DFT results

r²SCAN run on Sr5Zn in C2/m finished: local magnetic moment on Zn = -0.05 μ_B